amorphous InGaO_x (In/Ga = 1/5), Ga atom (with a share of the trapped electrons; neighbours O at 1.89, 1.89 and 1.91 Å; nearest metal In at 2.58 Å; 3.81 Å from the defect) at an O vacancy holding one H (charge -1; as H on metal; the missing O was bonded to 3 Ga; nearest metals Ga at 1.7 Å, Ga at 1.8 Å, Ga at 2.2 Å, In at 3.2 Å and Ga at 3.4 Å) | r2SCAN (remark: not checked against measurements; a learned potential made the glass; metals trap two of the electrons, and in HSE06 such forms are almost never as stable as charge +1; without the cell's charged background, about 0.2 eV higher per unit of positive charge; with the core hole its sign may differ) | initial-state Ga 1s binding-energy shift (relative to its element's mean in the defect-free film): -0.42 eV | initial-state Ga 1s binding-energy shift (relative to the same atom without the defect): 0.04 eV